Sn-substituted rutile TiO2 (1 Sn_Ti per 16-f.u. cell), cell relaxed at zero pressure
functional: DFT-PBEsol
remark: not checked against measurements
energy relative to 0.937 rutile TiO2 + 0.063 rutile SnO2: 21.5 meV per formula unit